First-principles data

Calculations on Hf(Sc) in ScAl [#221] with DFT (r2SCAN) yield a q_Bader(Hf) of 0.58 e, an atomic magnetic moment of hafnium of 0 Bohr magnetons, a trace of the relaxation volume tensor of -1.9 Å3, a closest Hf-Al contact of 2.91 Å and a closest Hf-Sc contact of 3.35 Å. With r²SCAN on r²SCAN+rVV10 geometries, we obtain for a surface Hf atom (bonded to 6 O, and to C and Zn of the adsorbate; 1.6 Å below the adsorbate-free surface's top heavy atom) beside intact adsorbed ZnMe2 on monoclinic HfO2(-111) hydroxylated to 2.3 bridged and 2.3 terminal OH groups/nm² (coverage 0.76 × 10¹⁴ cm⁻²) a ground-state Bader charge of Hf of 2.62 e and a final-state partial charge on Hf from Bader analysis, including the charge of the core hole of 2.72 e. With DFT (r2SCAN), we obtain for the v(O)–Si(Hf) pair in HfSiO4 [#141] (charge +2, atom: Hf with 7 O at 2.01 to 2.43 Å, 2.2 Å from the defect) a ground-state Bader charge of Hf of 2.71 e and a shift in the QTAIM atomic charge of Hf from its value in the defect-free crystal of -0.03 e. With DFT (r2SCAN), we obtain for an additional hafnium atom in the amorphous W64B20N16 matrix (inserted into the largest voids, then relaxed, average over sites) (remark: a learned potential made the glass) a Bader charge of Hf at its equilibrium site of 1.84 e, a QTAIM atomic volume of Hf at the equilibrium position of 11.8 Å3, a magnetic moment on Hf at its relaxed site of 0 Bohr magnetons and a nearest-neighbor distance of Hf in the relaxed structure of 2.10 Å. With r²SCAN on r²SCAN+rVV10 geometries, we obtain for a Hf atom (bonded to 3 N and 5 C, and to O of the surface) of intact adsorbed HfCp(NMe2)3 on bare Cu2O(111) (coverage 0.81 per nm²) (remark: another termination may be more stable; the surface is metastable, as it has a lower form; partly dissociated, with a bond stretched by over 18%; less sure, as electrons probably drifted into a level that the hole pulls down) a final-state partial charge on Hf from Bader analysis, including the charge of the core hole of 2.25 e and a screening electrons gained by the adsorbate with the core hole (Bader count, which overstates charge transfer) of 0.38.